Computed values

According to r2SCAN+rVV10, Cd substituting for Tl in BaTl2S2 in R-3m (1 in 14) has a total spin moment per cell of 1 μB and a largest atomic spin magnetic moment of 0.161 μB. At the DFT-r2SCAN level, Hf3TiAs4 in P3m1 shows a near-Fermi-level density of states (DOS, window half-width ≈ 0.4 eV) of 0.366 states/eV per atom. According to DFT-HSE06, neutral Ca on the Sn site (Ca_{Sn}) (13-fold site) in Au3 Ca2 Sn2 in C2/m, no. 12 (42-atom cell) has a near-Fermi-level density of states (DOS, window half-width ≈ 0.4 eV) of 0.245 states/eV per atom. At the DFT-PBEsol level, a neutral Y interstitial in Y2Au3AgGa4 in P-4m2 (30-atom cell) shows a near-Fermi-level density of states (DOS, window half-width ≈ 0.4 eV) of 0.388 states/eV per atom.